CaPdPtGe2 (I-4m2), neutral Pt-site vacancy, 25 atoms/cell | optB88-vdW | density of states N(E) averaged over approximately EF ± 0.4 eV 0.511 states/eV per atom
LaIrZn (P31m), substitutional Al impurity at the Zn site, substitution level 1/9 | DFT-PBEsol | density of states N(E) averaged over approximately EF ± 0.4 eV 0.517 states/eV per atom
Ca2Pt3CuAl4 (C222), Ni substituting for Al (site 1 of 3), 1 in 12 | r2SCAN+rVV10 | density of states N(E) averaged over approximately EF ± 0.4 eV 0.469 states/eV per atom
MgWPt2 (P4/mmm), neutral Pt-site vacancy, 32 atoms/cell | HISS | density of states N(E) averaged over approximately EF ± 0.4 eV 0.351 states/eV per atom
SrLaAs2O8 (I-4), substitutional Si impurity at the As site (site 1 of 2), substitution level 1/4 | OFR2 | density of states N(E) averaged over approximately EF ± 0.4 eV 0.744 states/eV per atom
Mg2MnAu9 (P4/mmm) | DFT-HSE06 (remark: doubtful) | density of states N(E) averaged over approximately EF ± 0.4 eV 0.235 states/eV per atom
Pd3In (Pm-3m), substitutional Mn impurity at the In site, substitution level 1/8 | r2SCAN-L | density of states N(E) averaged over approximately EF ± 0.4 eV 0.739 states/eV per atom | spin polarisation near the Fermi level 2.90 % | M_tot per cell 4.023 Bohr magnetons | maximum atom-resolved spin moment 3.956 Bohr magnetons
TiTa2Nb3C3 (R3), neutral Ti-site vacancy, 36 atoms/cell | DFT-PBEsol | density of states N(E) averaged over approximately EF ± 0.4 eV 0.594 states/eV per atom
SrAgZnSi2 (I-4m2) | r2SCAN+rVV10 | density of states N(E) averaged over approximately EF ± 0.4 eV 0.213 states/eV per atom
Ni3Zn3Ga (R-3m) | BLYP | density of states N(E) averaged over approximately EF ± 0.4 eV 0.406 states/eV per atom
La2ScZrAs4 (P2/m), neutral La-site vacancy (site 1 of 2), 32 atoms/cell | DFT-r2SCAN | density of states N(E) averaged over approximately EF ± 0.4 eV 0.166 states/eV per atom
TaVPt2 (C2/m) | r2SCAN+D3(BJ) | density of states N(E) averaged over approximately EF ± 0.4 eV 0.784 states/eV per atom | E_mix (ref. VPt and TaPt, both Pmma) -6.889 meV atom⁻¹